PET-OMat-S (machine-learned potential) predicts that the point defect Al_{Ge} (site 1 of 2) in ordered Sn0.5GeSi1.5N4 [Pm] (1/4 substitution) has a substitution energy of -1.65 eV.

HSE06@PBE predicts that a (100)-oriented surface of cotunnite (plumbous chloride) [Pnma] (7.5 Å thick) has a calculated band gap of 3.76 eV. Measurements on bulk PbCl2 (orthorhombic, Pnma) find a band gap of 4.86 eV (5 K, from n=1 and n=2 excitons, assumed hydrogenic, exciton series).

PET-OMAD-S (machine-learned potential) predicts that ordered Ta0.5Nb0.5MoAs4 [Cm] has a shear modulus (Hill average) of 80.03 GPa, a Young's modulus (Hill average) of 200.9 GPa, a highest zone-centre vibration of the computed cell of 281.6 cm⁻¹, a Poisson's ratio (Hill average) of 0.256, a longitudinal speed of sound in a polycrystal of 5.323 km/s and a transverse speed of sound in a polycrystal of 3.050 km/s.

vdW-DF2 gives Al5P2As3 [R3m] a hole mass (harmonic mean over directions) of 0.325 m_e.

PBE predicts that the Pt-Cd-Pb compound PtCdPb [F-43m] (remark: doubtful: it includes the strain energy of another functional's geometry) has an energy of formation of -0.21 eV per atom.

rev-vdW-DF2 gives an atomically thin sheet of α-tin(II) oxide [P4/nmm] (1L nanosheet) an electron affinity of 2.58 eV. In experiments on SnO (P4/nmm), the electron affinity is 3.8 eV (printed film about 4 nm thick, UPS).

r2SCAN+rVV10 gives Hf3Nb2C2N3 [Imm2] (remark: doubtful: it includes the strain energy of another functional's geometry) an energy of formation of -1.42 eV per atom.

LDA predicts that a (10-10)-oriented surface of dinickel germanide [P6_3/mmc] (6.9 Å thick) has a calculated band gap of 0.00 eV.